r2SCAN gives Pd1 Sc1 Sn1 [#189] (remark: metallic, and in good metals electrons carry most of the heat) a B/G of 2.15, a compressional wave velocity of 4.89 km/s, a transverse elastic wave velocity vt of 2.62 km/s, a vm of 2.92 km/s, a Debye temperature TD of 324 K and a minimum lattice thermal conductivity κ_min of 0.78 W/(m·K). r2SCAN predicts that Mn1 Mo1 Sb1 [#216] has a Bader volume averaged over Mo sites of 16.7 Å3, a Bader volume averaged over Mn sites of 12.5 Å3 and a Bader volume averaged over Sb sites of 21.6 Å3.